Simulation summary

Task: estimate the optPBE-vdW result for Cu2HgSnS4 [I-42m] (-2.4% uniaxial strain along [100]).
Answer: energy relative to the unstrained cell 1.426 meV/atom and uniaxial stress, positive in tension -0.803 GPa

Task: estimate the AM05 result for aluminum nitride (AlN) [Fm-3m, #225] (+3.6% shear deformation between [110] and [001]).
Answer: energy relative to the unstrained cell 10.57 meV/atom and shear stress 11.32 GPa

Q: What does PET-OMat-S (machine-learned potential) give for intermetallic Ca₂PdNiZn [Imm2, #44] (+1.5% (001) biaxial strain)?
A: The energy relative to the unstrained cell is 2.401 meV/atom and the mean in-plane stress, positive in tension is 1.259 GPa.

Q: What does PET-OMAD-S (machine-learned potential) give for Mo [Im-3m, #229] (+1.6% biaxial (110) strain at constant perpendicular cell length)?
A: The energy relative to the unstrained cell is 13.70 meV/atom and the mean in-plane stress, positive in tension is 8.582 GPa.

Q: What does GFN1-xTB (tight binding) give for cubic diamond (C) (-3% (110) biaxial strain)?
A: The energy relative to the unstrained cell is 45.67 meV/atom and the mean in-plane stress, positive in tension is -45.97 GPa.

Q: What does Hartree-Fock give for Ag₂CdGeSeTe₃ [Cm, #8] (+2% strain applied along the [100] axis)?
A: The energy relative to the unstrained cell is 1.858 meV/atom and the uniaxial stress, positive in tension is 0.834 GPa.

Task: estimate the SevenNet-l3i5+D3(BJ) (machine-learned potential) result for strontium magnesium oxide (Sr₂Mg₃O₅) [Immm, #71] (under uniaxial strain of +1.6% in the [001] direction, other dimensions fixed).
Answer: energy relative to the unstrained cell 2.241 meV/atom and uniaxial stress, positive in tension 3.376 GPa

Task: estimate the MACE-MPA-0 (machine-learned potential) result for Si₆GeC₅ [P31m, #157] (+1.5% shear deformation between [1-100] and [0001]).
Answer: energy relative to the unstrained cell 0.683 meV/atom and shear stress 1.192 GPa